Simulation summary

Formula & Case & Method & Remark & Harmonic wavenumber [cm-1] \\
\hline
alpha-cristobalite SiO$_{2}$ (101) surface carrying 4.9 × 10¹⁴ single silanols/cm² & gain peak (mostly the O-H stretch of weakly hydrogen-bonded OH bonded to Si; the lower in wavenumber of 2 such) in the infrared difference spectrum (after less before, reacting groups only, field normal to the surface, 20 cm-1 line width) of the step O-MoOCl3* + NH3 → O-MoOCl2(NH2)* + HCl (earlier: MoOCl4 binds at O-H and loses Cl as HCl), in-plane cell area of 1.6 nm² & r2SCAN+rVV10 & such values missed their lab check in r2SCAN+rVV10; the product may have lower forms & 3660 \\